Calculations on a V_O center in Li2B6O9F2 (Cc) (site 4a at 0.25 0.31 0.57, in the growth that favours it most) with r2SCAN with HSE06 band edges (remark: further charges may be stable) yield a formation energy at the VBM for charge state +2 of -5.58 eV, a formation energy at the VBM for charge state +1 of -1.21 eV and a formation energy at the VBM for charge state 0 of 1.71 eV.
Calculations on a Sr_Y center in SrY2Si3O10 (P-1) (site 2i at 0.36 0.75 0.99) with r2SCAN with HSE06 band edges (remark: further charges may be stable) yield a number of unpaired electrons in the 0 charge state of 1 and a number of unpaired electrons in the -1 charge state of 0.00.
With r2SCAN with HSE06 band edges, we obtain for Sn on In's site in spinel ZnIn2O4 (Fd-3m) (in the growth that favours it most) (remark: Its formation energy is below zero at every Fermi level, so either the crystal takes up this defect in bulk, or a competing phase that would limit it isn't listed) a midgap formation energy of -1.65 eV.
With r2SCAN, we obtain for the (1 0 0) face of Ba2Zr6O13 (C2/m) (outermost layer a half layer of O, subsurface Ba) a half the trace of the surface stress tensor (tensile positive) of 1.4 N/m.